{"compound": "Li2PdAl", "space_group": "F-43m", "method": "r²SCAN", "modulus of rigidity (G) [GPa]": 33, "elastic modulus [GPa]": 85}
{"compound": "Sc7Au2Te2", "space_group": "Imm2", "method": "r2SCAN+rVV10", "theoretical density [g/cm³]": 6.38, "energy above the convex hull of competing phases [meV per atom]": 29, "atomisation energy per atom [eV atom⁻¹]": 4.69, "N(E_F) [per eV per atom]": 0.78}